Task: estimate the r²SCAN result for substitutional Ti (Si site) at the (101) twin boundary of NiSi in the MnP structure (number of solute atoms per unit GB area = 0.99 nm⁻²) (remark: a lower structure may exist).
Answer: shortest Ti–Ni interatomic distance 2.41 Å, shortest Ti–Si interatomic distance 2.77 Å, titanium solute charge by Bader partitioning 1.48 e and normal expansion relative to the clean grain boundary 0.03 Å